cubic CoGe (Pm-3m, #221), keeping the CoFe lattice / PBEsol (remark: doubtful) / net magnetization 0.25 μB/atom